Calculated properties

With r²SCAN, we obtain for a Zn atom (bonded to 4 O at 1.91 to 2.09 Å) in amorphous In-Ga-Zn-O (In:Ga:Zn = 4:2:3) (defect-free, melt-quenched sample 6) (remark: such values missed their lab check; a learned potential made the glass) a quadrupole coupling C_Q of ⁶⁷Zn of -22.7 MHz and a field-gradient asymmetry η of 0.70.

With r²SCAN, we obtain for a Zn atom (with a share of the trapped electrons; neighbours O at 2.00, 2.01, 2.14 and 2.15 Å; nearest metal In at 2.72 Å; 5.16 Å from the defect) at an O vacancy holding one H (charge -1; as H on metal; the missing O was bonded to 2 In and 2 Ga; nearest metals Ga at 2.1 Å, In at 2.4 Å, Ga at 2.4 Å, In at 2.8 Å and In at 3.2 Å) in a-InGaZnO₄ model prepared by cooling at 270 K/ps (remark: such values missed their lab check; a learned potential made the glass; it may ionize in a larger cell; metals trap two of the electrons, and in HSE06 such forms are almost never as stable as charge +1; includes a lasting rearrangement of the glass; the sign means little, as η is near 1) a quadrupole coupling C_Q of ⁶⁷Zn of -14.8 MHz and a field-gradient asymmetry η of 0.90.

Calculations on a Zn atom (bonded to 4 O at 1.95 to 2.04 Å) (the higher in coupling of 2 such) in amorphous ternary oxide containing indium and zinc in a mole ratio of 1 to 1 (defect-free, melt-quenched sample 1) with HSE06 on r2SCAN geometries (remark: such values missed their lab check; a learned potential made the glass) yield a quadrupole coupling C_Q of ⁶⁷Zn of 25.9 MHz.

With r²SCAN, we obtain for a Zn atom (bonded to 4 O; 3.32 Å from the defect) at interstitial H (charge +1; as a hydroxyl; nearest metals Zn at 2.5 Å, Zn at 2.7 Å, Zn at 2.8 Å, Ga at 2.8 Å and Ga at 3.1 Å) in amorphous Ga-Zn oxide (Ga:Zn = 1:2) (remark: such values missed their lab check; a learned potential made the glass; includes a lasting rearrangement of the glass) a quadrupole coupling C_Q of ⁶⁷Zn of 19.7 MHz and a field-gradient asymmetry η of 0.83.

Calculations on a Zn atom (bonded to 4 O; 2.53 Å from the defect) at interstitial H (charge -1; as a hydroxyl; nearest metals Zn at 2.4 Å, Zn at 2.5 Å, In at 2.7 Å, Zn at 2.9 Å and Zn at 3.3 Å) in amorphous In-Ga-Zn-O (In:Ga:Zn = 5:1:6) with r²SCAN (remark: such values missed their lab check; a learned potential made the glass; it may ionize in a larger cell; metals trap two of the electrons, and in HSE06 such forms are almost never as stable as charge +1) yield a quadrupole coupling C_Q of ⁶⁷Zn of -21.2 MHz and a field-gradient asymmetry η of 0.87.

With HSE06 on r2SCAN geometries, we obtain for a Zn atom (bonded to 4 O and 1 H; to 4 O without the defect; 2.06 Å from the defect) at interstitial H (charge -1; as H on metal; nearest metals Zn at 1.7 Å, Zn at 2.1 Å, Ga at 2.5 Å, In at 3.2 Å and Zn at 3.4 Å) in amorphous In-Ga-Zn-O (In:Ga:Zn = 1:3:2) (remark: such values missed their lab check; a learned potential made the glass; usually not the lowest form at this charge) a quadrupole coupling C_Q of ⁶⁷Zn of 18.1 MHz.

Calculations on a Zn atom (bonded to 4 O; 3.96 Å from the defect) at interstitial H (charge -1; as H on metal; nearest metals Zn at 1.7 Å, In at 1.8 Å, Zn at 2.6 Å, Zn at 3.1 Å and Ga at 3.2 Å) in amorphous In-Ga-Zn-O (In:Ga:Zn = 5:1:3) with LAK on r2SCAN geometries (remark: such values missed their lab check; a learned potential made the glass; usually not the lowest form at this charge) yield a quadrupole coupling C_Q of ⁶⁷Zn of 44.3 MHz.

Calculations on a Zn atom (bonded to 4 O; 3.22 Å from the defect) at an O vacancy holding one H (charge +1; as H on metal; the missing O was bonded to 2 In and 2 Zn; nearest metals In at 1.9 Å, Zn at 2.5 Å, In at 2.6 Å, Zn at 3.0 Å and Zn at 3.4 Å) in amorphous In-Ga-Zn-O (In:Ga:Zn = 1:1:2) with r²SCAN (remark: such values missed their lab check; a learned potential made the glass) yield a quadrupole coupling C_Q of ⁶⁷Zn of 27.8 MHz and a field-gradient asymmetry η of 0.37.

Calculations on a Zn atom (bonded to 4 O at 1.96 to 2.05 Å) (the higher in coupling of 2 such) in amorphous In-Ga-Zn-O (In:Ga:Zn = 2:1:3) (defect-free, melt-quenched sample 2) with r2SCAN with semicore states (remark: such values missed their lab check; a learned potential made the glass) yield a quadrupole coupling C_Q of ⁶⁷Zn of 13.2 MHz.

Calculations on a Zn atom (bonded to 4 O; to 3 O without the defect; 2.74 Å from the defect) at an O vacancy holding one H (charge +1; as H on metal; the missing O was bonded to 4 Zn; nearest metals Zn at 1.7 Å, Zn at 2.1 Å, Zn at 2.7 Å, Zn at 2.7 Å and Ga at 3.2 Å) in amorphous ternary oxide containing gallium and zinc in a mole ratio of 1 to 5 with HSE06 on r2SCAN geometries (remark: such values missed their lab check; a learned potential made the glass) yield a quadrupole coupling C_Q of ⁶⁷Zn of -25.0 MHz.

With HSE06 on r2SCAN geometries, we obtain for a Zn atom (neighbours O at 1.91, 1.91 and 1.93 Å; H at 1.66 Å; nearest metal In at 2.87 Å; 1.66 Å from the defect) at interstitial H (charge -1; as H on metal; nearest metals Zn at 1.7 Å, In at 2.0 Å, Zn at 2.7 Å, In at 2.8 Å and In at 3.2 Å) in amorphous ternary oxide containing indium and zinc in a mole ratio of 2 to 1 (remark: such values missed their lab check; a learned potential made the glass; usually not the lowest form at this charge) a quadrupole coupling C_Q of ⁶⁷Zn of 16.7 MHz and a field-gradient asymmetry η of 0.51.

Calculations on a Zn atom (bonded to 4 O; 3.82 Å from the defect) at an O vacancy (charge +2; the missing O was bonded to 1 In and 3 Zn; nearest metals Zn at 1.8 Å, Zn at 2.7 Å, In at 3.1 Å, Zn at 3.5 Å and Ga at 3.6 Å) in amorphous In-Ga-Zn-O (In:Ga:Zn = 2:1:2) with r²SCAN (remark: such values missed their lab check; a learned potential made the glass; includes a lasting rearrangement of the glass) yield a quadrupole coupling C_Q of ⁶⁷Zn of 19.7 MHz and a field-gradient asymmetry η of 0.49.

Calculations on a Zn atom (bonded to 4 O; 3.50 Å from the defect) at an O vacancy holding one H (charge +1; as H on metal; the missing O was bonded to 2 Ga and 1 Zn; nearest metals Zn at 1.9 Å, Ga at 2.1 Å, Ga at 2.2 Å, Ga at 3.2 Å and Zn at 3.2 Å) in amorphous ternary oxide containing gallium and zinc in a mole ratio of 1 to 1 with HSE06 on r2SCAN geometries (remark: such values missed their lab check; a learned potential made the glass) yield a quadrupole coupling C_Q of ⁶⁷Zn of -28.3 MHz.

With LAK on r2SCAN geometries, we obtain for a Zn atom (bonded to 4 O; 2.38 Å from the defect) at interstitial H (charge -1; as a hydroxyl; nearest metals Zn at 2.2 Å, Zn at 2.4 Å, Zn at 2.4 Å, Zn at 2.4 Å and Zn at 2.4 Å) in amorphous ternary oxide containing indium and zinc in a mole ratio of 1 to 3 (remark: such values missed their lab check; a learned potential made the glass; it may ionize in a larger cell; metals trap two of the electrons, and in HSE06 such forms are almost never as stable as charge +1) a quadrupole coupling C_Q of ⁶⁷Zn of -19.1 MHz.

Calculations on a Zn atom (bonded to 4 O; 3.83 Å from the defect) at an O vacancy (charge 0; the missing O was bonded to 1 Ga and 3 Zn; nearest metals Zn at 1.5 Å, Ga at 1.6 Å, Zn at 2.2 Å, Zn at 2.6 Å and Zn at 2.8 Å) in amorphous In-Ga-Zn-O (In:Ga:Zn = 1:1:4) with HSE06 on r2SCAN geometries (remark: such values missed their lab check; a learned potential made the glass; includes a lasting rearrangement of the glass) yield a quadrupole coupling C_Q of ⁶⁷Zn of 18.2 MHz.

With LAK on r2SCAN geometries, we obtain for a Zn atom (neighbours O at 1.92, 2.00 and 2.02 Å; H at 1.61 Å; nearest metal Zn at 2.88 Å; 1.61 Å from the defect) at interstitial H (charge -1; as H on metal; nearest metals Zn at 1.6 Å, Zn at 1.6 Å, In at 2.7 Å, Zn at 3.1 Å and Zn at 3.2 Å) in amorphous In-Ga-Zn oxide (In:Ga:Zn = 1:3:6) (remark: such values missed their lab check; a learned potential made the glass; usually not the lowest form at this charge; includes a lasting rearrangement of the glass) a quadrupole coupling C_Q of ⁶⁷Zn of 10.8 MHz and a field-gradient asymmetry η of 0.86.

With HSE06 on r2SCAN geometries, we obtain for a Zn atom (bonded to 4 O; 3.51 Å from the defect) at an O vacancy (charge 0; the missing O was bonded to 2 In and 2 Zn; nearest metals Zn at 1.7 Å, In at 1.8 Å, In at 2.1 Å, Zn at 2.9 Å and Zn at 3.5 Å) in amorphous ternary oxide containing indium and zinc in a mole ratio of 1 to 2 (remark: such values missed their lab check; a learned potential made the glass; it may ionize in a larger cell) a quadrupole coupling C_Q of ⁶⁷Zn of -13.1 MHz.

Calculations on a Zn atom (bonded to 4 O; 3.86 Å from the defect) at an O vacancy holding one H (charge +1; as H on metal; the missing O was bonded to 3 Ga; nearest metals Ga at 1.9 Å, Ga at 2.3 Å, Ga at 2.3 Å, Zn at 2.5 Å and Ga at 3.4 Å) in amorphous In-Ga-Zn-O (In:Ga:Zn = 1:2:1) with LAK on r2SCAN geometries (remark: such values missed their lab check; a learned potential made the glass) yield a quadrupole coupling C_Q of ⁶⁷Zn of 26.7 MHz.

With HSE06 on r2SCAN geometries, we obtain for a Zn atom (bonded to 4 O; 3.45 Å from the defect) at an O vacancy holding one H (charge +1; as H on metal; the missing O was bonded to 2 In, 1 Ga and 1 Zn; nearest metals Ga at 1.9 Å, Zn at 2.5 Å, In at 2.7 Å, In at 3.1 Å and In at 3.6 Å) in amorphous In-Ga-Zn-O (In:Ga:Zn = 3:2:1) (remark: such values missed their lab check; a learned potential made the glass) a quadrupole coupling C_Q of ⁶⁷Zn of 34.2 MHz.

With HSE06 on r2SCAN geometries, we obtain for a Zn atom (bonded to 4 O at 1.93 to 2.15 Å) in amorphous ternary oxide containing gallium and zinc in a mole ratio of 2 to 1 (defect-free, melt-quenched sample 2) (remark: such values missed their lab check; a learned potential made the glass) a quadrupole coupling C_Q of ⁶⁷Zn of 25.5 MHz.